Computed values

MgZn2N2 (P-3m1), (01-11) surface, ending in N over MgZn2, from the bulk band edges by r2SCAN -> EA 2.53 eV
Ba2TeSe (R-3m), (10-11)-oriented surface, half a plane of Se termination above Ba, from the bulk band edges by r2SCAN+rVV10 -> EA 2.97 eV
MnV2O6 (C2/c), (110)-oriented surface, O (out of VO) termination above V (out of VO) and 2 O, from the bulk band edges by HSE06 -> EA 5.51 eV
Cd2SnSiP4 (I-4), (110)-oriented surface, CdSiP2 termination above P, from the bulk band edges by HSE06 -> EA 3.91 eV
half-Heusler ScPtSb, (110)-oriented surface, ScPtSb termination above ScPtSb, from the bulk band edges by r2SCAN -> EA 3.31 eV
AgB3O5 (Pna2_1), (100)-oriented surface, O termination above O and B, from the bulk band edges by HSE06 -> EA 5.01 eV
Co2(SeO3)F2 (Pnma), (010)-oriented surface, F termination above Co, from the bulk band edges by r2SCAN+U -> EA 3.08 eV
Zn2Sn2AsP3 (C2), (110)-oriented surface, half a plane of Zn termination above P, from the bulk band edges by HSE06 -> EA 3.89 eV